Computed values

| crystal | case | method | remark | silicon-iodine distance in the transition-state geometry, for the bond that forms [Å] | lower bound on the magnitude of the transition-state imaginary frequency [cm⁻¹] |
|---|---|---|---|---|---|
| Si(100)-(2×1), with one H on each dimer atom | etch step I(g) → I (on its neighbour Si), with the surface's Si-Si (the named bond) parted, and Si-H formed (the first reaction of I• near the Si-Si dimer bond of (*Si)2(*SiH)SiI), 1.18 nm² cell | r2SCAN+rVV10 | the etchant has already bound at the start; the saddle may be that of another motion | 2.89 | 31 |